Calculated properties

Formula; System; Method; Result
L21 Ni₂SnZr; (1 1 0) facet, film thickness 4.4 Å; BEEF-vdW; surface energy per unit area 1.51 J m⁻²
L10 IrTa; Nb_Ta defect, with 12.5% niobium; DFT (r2SCAN); "a-axis lattice constant 2.878 Å; c-axis length 3.826 Å; ⟨d⟩ from the doped site to its 12 NNs 2.810 Å; relative change in volume per atom 0.102 %"